First-principles data

According to HSE06, a sheet of SnSb2Te4 (R-3m) (2 layers) has a computed smallest direct gap of 0.550 eV. According to HSEsol, TiP2S6 (Fdd2) has a computed widest gap near the Fermi level of 2.356 eV and a computed gap between filled and empty levels of 2.356 eV. According to r2SCAN, FeB-type LaSi(0 1 0) (thickness t = 8.0 Å) has a density of states within about 0.2 eV of the Fermi level of 0.644 states/eV per atom. At the PBE0+D3(BJ) level, In2O3(1 0 0) (C2/m, monoclinic) (thickness t = 6.4 Å) shows an ionization energy of 7.88 eV. When In2O3 (Ia-3) is measured, the ionisation energy is 8.15 eV. At the PBEsol level, Ag4BrCl4CsIK (Pm, monoclinic) shows a computed band gap of 2.09 eV. At the EAM (force field) level, the (001) surface of Mg2Ag5 (C2/m) (19.8 Å film) shows a surface energy of 0.91 J/m². According to PET-OMat-S (machine-learned potential), CoFe2(0 1 0) (Fmmm, orthorhombic) (thickness t = 4.0 Å) has a surface energy of 2.39 J/m². According to HSEsol, C2SiTi (P3m1, trigonal) has a computed widest gap near the Fermi level of 1.656 eV and a computed gap between filled and empty levels of 1.656 eV. At the PBEsol level, Ba2HfO6Zr (P4/mmm, tetragonal) shows an elastic constant C44 of 91.88 GPa. According to PBE, a neutral In vacancy (site 1 of 3) in In5AlN6 (R3) (24-atom cell, from the pure elements) (remark: doubtful: it includes the strain energy of another functional's geometry) has a formation energy of 5.67 eV. According to LDA, a sheet of Hf3ZrS4Se4 (P3m1) (2 layers) has a computed band gap of 0.40 eV. According to PBEsol, the (010) surface of Ag2GeS3 (Cmc21) (3.5 Å film) has an ionization energy of 5.35 eV. At the PBE level, Cs2Ga2Cl3F3 (R3m) shows a formation energy of -1.98 eV per atom. According to PBE+D3(BJ), a sheet of Pb3SnO4 (Pm) (2 layers) has a cleavage energy of 0.49 J/m². At the PBE level, hexagonal close-packed Ni(0001) (thickness t = 11.9 Å) (remark: doubtful: it includes the strain energy of another functional's geometry) shows a surface energy of 1.79 J/m². Experiment gives Ni (Fm-3m) a mean surface energy of 1.82 J/m². At the PBEsol level, As2Cd2Eu (P-3m1, trigonal) shows a volume of 23.9 Å³ per atom.